DFT results

[r2SCAN+rVV10] As₃Hf₈Ni₄P (Cm) (remark: doubtful: it includes the strain energy of another functional's geometry): ΔE_mix vs. P21/m Hf₂NiP and P21/m Hf₂NiAs = 2.067 meV/atom